DFT results

With r2SCAN meta-GGA, we obtain for the (11-20) surface of BaCu2In in R-3m (4.5 Å film) a computed bandgap energy of 0.00 eV.